formula	system	functional	result
[In(HS)(H<sub>2</sub>O)<sub>5</sub>]2+ cation in aqueous media	distorted octahedral, singlet; ligand, in any protonation state: sulfide	B3LYP-D4/C-PCM with no outer waters	r(O–H) for the most positive H 0.973 Å; E<sub>ZPE</sub> 345.7 kJ mol⁻¹; number of atoms directly bonded to the indium atom 6
[Ru(C<sub>2</sub>H<sub>6</sub>NO)(H<sub>2</sub>O)<sub>4</sub>]2+ cation in aqueous media	octahedral, doublet, ligand bound by 1 alcohol O and 1 amine N; ligand, in any protonation state: ethanolamine	B3LYP-D4/C-PCM with no outer waters	r(O–H) for the most positive H 0.973 Å; E<sub>ZPE</sub> 506.8 kJ mol⁻¹; number of atoms directly bonded to the ruthenium atom 6
[MoO(H<sub>2</sub>O)<sub>5</sub>]2+ cation in aqueous media	geometry: distorted octahedral, multiplicity: 1	B3LYP-D4/C-PCM with no outer waters	r(O–H) for the most positive H 0.973 Å; E<sub>ZPE</sub> 335.9 kJ mol⁻¹; number of atoms directly bonded to the molybdenum atom 6
[Zr(C<sub>2</sub>H<sub>3</sub>O<sub>2</sub>)<sub>2</sub>(OH)<sub>2</sub>(H<sub>2</sub>O)] (solvent: water)	distorted pentagonal bipyramidal, singlet, ligand bound by 4 carboxyl O; ligand, in any protonation state: acetate	B3LYP-D4/C-PCM with no outer waters	r(O–H) for the most positive H 0.971 Å; E<sub>ZPE</sub> 392.1 kJ mol⁻¹; number of atoms directly bonded to the zirconium atom 7
[Mg(HPO<sub>4</sub>)(H<sub>2</sub>O)<sub>5</sub>] (solvent: water)	octahedral, singlet, ligand bound by 1 phosphoryl O, protonated at phosphoryl O; ligand, in any protonation state: phosphate	B3LYP-D4/C-PCM with no outer waters	r(O–H) for the most positive H 0.970 Å; E<sub>ZPE</sub> 394.4 kJ mol⁻¹; number of atoms directly bonded to the magnesium atom 6
aqueous [NbO(C6H5O2)(OH)2(H2O)]	distorted octahedral, singlet, ligand bound by 1 phenolic O and 1 phenolic OH, protonated at coordinated phenolic O; ligand, in any protonation state: catecholate	B3LYP-D4/C-PCM with no outer waters	r(O–H) for the most positive H 0.971 Å; E<sub>ZPE</sub> 398.5 kJ mol⁻¹; number of atoms directly bonded to the niobium atom 6
[Fe(C<sub>2</sub>H<sub>8</sub>N<sub>2</sub>)(OH)(H<sub>2</sub>O)<sub>3</sub>]2+ cation in aqueous media	octahedral, sextet, ligand bound by 2 amine N; ligand, in any protonation state: ethylenediamine	B3LYP-D4/C-PCM with no outer waters	r(O–H) for the most positive H 0.972 Å; E<sub>ZPE</sub> 529.6 kJ mol⁻¹; number of atoms directly bonded to the iron atom 6
aqueous [Zr(NH3)(OH)4(H2O)]	distorted octahedral, singlet	B3LYP-D4/C-PCM with no outer waters	r(O–H) for the most positive H 0.970 Å; E<sub>ZPE</sub> 286.6 kJ mol⁻¹; number of atoms directly bonded to the zirconium atom 6
aqueous [Hg(NH3)2(H2O)3]²⁺	trigonal bipyramidal, singlet	B3LYP-D4/C-PCM with no outer waters	r(O–H) for the most positive H 0.971 Å; E<sub>ZPE</sub> 383.8 kJ mol⁻¹; number of atoms directly bonded to the mercury atom 5
[Al(C<sub>2</sub>H<sub>6</sub>O<sub>7</sub>P<sub>2</sub>)(H<sub>2</sub>O)<sub>5</sub>]+ in aqueous media	octahedral, singlet, ligand bound by 1 phosphoryl O, protonated at alcohol O and phosphoryl O ×2; ligand, in any protonation state: 1-hydroxyethane-1,1-diphosphonate	B3LYP-D4/C-PCM with no outer waters	r(O–H) for the most positive H 0.972 Å; E<sub>ZPE</sub> 620.4 kJ mol⁻¹; number of atoms directly bonded to the aluminum atom 6
[Cu(C<sub>2</sub>H<sub>7</sub>NO)(OH)] (solvent: water)	linear, singlet, ligand bound by 1 amine N, protonated at alcohol O; ligand, in any protonation state: ethanolamine	B3LYP-D4/C-PCM with no outer waters	r(O–H) for the most positive H 0.968 Å; E<sub>ZPE</sub> 295.3 kJ mol⁻¹; number of atoms directly bonded to the copper atom 2
aqueous [Ge(C3H3O4)(OH)3]	tetrahedral, singlet, ligand bound by 1 carboxyl O, protonated at carboxyl O; ligand, in any protonation state: malonate	B3LYP-D4/C-PCM with no outer waters	r(O–H) for the most positive H 0.977 Å; E<sub>ZPE</sub> 279.3 kJ mol⁻¹; number of atoms directly bonded to the germanium atom 4
[Zn(C<sub>2</sub>H<sub>3</sub>O<sub>2</sub>)(H<sub>2</sub>O)<sub>5</sub>]+ in aqueous media	octahedral, singlet, ligand bound by 1 carboxyl O; ligand, in any protonation state: acetate	B3LYP-D4/C-PCM with no outer waters	r(O–H) for the most positive H 0.971 Å; E<sub>ZPE</sub> 452.1 kJ mol⁻¹; number of atoms directly bonded to the zinc atom 6
[Cr(C<sub>2</sub>H<sub>6</sub>O<sub>7</sub>P<sub>2</sub>)(H<sub>2</sub>O)<sub>4</sub>]+ in aqueous media	octahedral, quartet, ligand bound by 2 phosphoryl O, protonated at alcohol O and phosphoryl O ×2; ligand, in any protonation state: 1-hydroxyethane-1,1-diphosphonate	B3LYP-D4/C-PCM with no outer waters	r(O–H) for the most positive H 0.973 Å; E<sub>ZPE</sub> 553.2 kJ mol⁻¹; number of atoms directly bonded to the chromium atom 6
aqueous [NiCl2(H2O)4]	octahedral, triplet	B3LYP-D4/C-PCM with no outer waters	r(O–H) for the most positive H 0.972 Å; E<sub>ZPE</sub> 263.6 kJ mol⁻¹; number of atoms directly bonded to the nickel atom 6
[B(C<sub>6</sub>H<sub>6</sub>O<sub>7</sub>)(OH)(H<sub>2</sub>O)] (solvent: water)	tetrahedral, singlet, ligand bound by 1 alcohol O and 1 carboxyl O, protonated at carboxyl O ×2; ligand, in any protonation state: citrate	B3LYP-D4/C-PCM with no outer waters	r(O–H) for the most positive H 0.974 Å; E<sub>ZPE</sub> 463.7 kJ mol⁻¹; number of atoms directly bonded to the boron atom 4
[Ru(C<sub>3</sub>H<sub>3</sub>NS)(H<sub>2</sub>O)<sub>5</sub>]³⁺ in aqueous solution	octahedral, doublet, ligand bound by 1 ring N; ligand, in any protonation state: thiazole	B3LYP-D4/C-PCM with no outer waters	r(O–H) for the most positive H 0.975 Å; E<sub>ZPE</sub> 492.2 kJ mol⁻¹; number of atoms directly bonded to the ruthenium atom 6
[Ir(OH)<sub>2</sub>(H<sub>2</sub>O)<sub>4</sub>]2+ cation in aqueous media	geometry: octahedral, multiplicity: 2	B3LYP-D4/C-PCM with no outer waters	r(O–H) for the most positive H 0.977 Å; E<sub>ZPE</sub> 348.1 kJ mol⁻¹; number of atoms directly bonded to the iridium atom 6
aqueous [Al(HO2)3(H2O)3]	octahedral, singlet, ligand bound by 3 O, protonated at O ×3; ligand, in any protonation state: peroxide	B3LYP-D4/C-PCM with no outer waters	r(O–H) for the most positive H 0.971 Å; E<sub>ZPE</sub> 338.5 kJ mol⁻¹; number of atoms directly bonded to the aluminum atom 6
[In(C<sub>6</sub>H<sub>4</sub>NO<sub>2</sub>)(H<sub>2</sub>O)<sub>4</sub>]2+ cation in aqueous media	octahedral, singlet, ligand bound by 1 carboxyl O and 1 ring N; ligand, in any protonation state: picolinate	B3LYP-D4/C-PCM with no outer waters	r(O–H) for the most positive H 0.974 Å; E<sub>ZPE</sub> 504.5 kJ mol⁻¹; number of atoms directly bonded to the indium atom 6
aqueous [Zr(H2O)8]⁴⁺	square antiprismatic, singlet	B3LYP-D4/C-PCM with no outer waters	r(O–H) for the most positive H 0.972 Å; E<sub>ZPE</sub> 519.2 kJ mol⁻¹; harmonic vibrational frequency for symmetric stretching of the bonds to zirconium 445 cm⁻¹; number of atoms directly bonded to the zirconium atom 8
aqueous [MoO2(C2H3O2)(OH)(H2O)2]	distorted octahedral, singlet, ligand bound by 1 carboxyl O; ligand, in any protonation state: acetate	B3LYP-D4/C-PCM with no outer waters	r(O–H) for the most positive H 0.972 Å; E<sub>ZPE</sub> 315.5 kJ mol⁻¹; number of atoms directly bonded to the molybdenum atom 6
aqueous [Zn(C2H4NO2)2(H2O)2]	octahedral, singlet, ligand bound by 2 amine N and 2 carboxyl O; ligand, in any protonation state: glycinate	B3LYP-D4/C-PCM with no outer waters	r(O–H) for the most positive H 0.971 Å; E<sub>ZPE</sub> 492.7 kJ mol⁻¹; number of atoms directly bonded to the zinc atom 6
[Y(HO<sub>2</sub>)<sub>2</sub>(OH)(H<sub>2</sub>O)<sub>3</sub>] (solvent: water)	distorted dodecahedral, singlet, ligand bound by 2 O and 2 OH, protonated at coordinated O ×2; ligand, in any protonation state: peroxide	B3LYP-D4/C-PCM with no outer waters	r(O–H) for the most positive H 0.970 Å; E<sub>ZPE</sub> 303.3 kJ mol⁻¹; number of atoms directly bonded to the yttrium atom 8